First-principles data

formula & space group & measured & method & B$_0$ [GPa] \\
\hline
ordered Ta$_{0.5}$Nb$_{0.5}$C & P4/mmm, No. 123 & - & PET-OMat-S (machine-learned potential) & 300 \\
3C-SiC & - & bulk modulus = 224 GPa (β (cubic)) & PBEsol & 221 \\